Computed values

Within r2SCAN meta-GGA, a (011)-oriented surface of orthorhombic Ga3Ca2 (Fdd2) is found to have a γ_surf of 0.88 J/m^2.